Simulation summary

[GGA-PBEsol] single ruthenium adatom on Cu(111) whose surface layer is a quarter Sb (remark: the same calculation in r2SCAN+rVV10 missed its lab check on metal adatoms; the adatom is metastable, as it's lower once it enters or rearranges the surface; the added element's arrangement is assumed): adsorption energy from the free atom (negative if bound) = -4.381 eV